Computed values

Compound  Symmetry  Case  Method  Result
aluminum gallium antimonide AlGaSb2  P-4m2, No. 115  -  PET-OMAD-S (machine-learned potential)  Debye temperature ΘD from the average sound velocity 257.3 K
BGaAlP3  Imm2  (010) surface, 3.6 Å film  revPBE+D3(BJ)  electron affinity (EA) 3.86 eV
FePtNi2 intermetallic  Imma, No. 74  -  MACE-MPA-0 (machine-learned potential)  mean atomic volume 12.6 Å^3/atom
Ru3Ni  Pmmm  (110) surface, 4.3 Å film  DFT-PBEsol  surface energy 2.46 J/m²